Computed values

| crystal | symmetry | theory | nearest neighbours (Ni–P) [Å] | nearest neighbours (U–P) [Å] |
|---|---|---|---|---|
| monoclinic U<sub>3</sub>Ni<sub>2</sub>P<sub>4</sub> | C2/m | DFT-r2SCAN | 2.25 | 2.73 |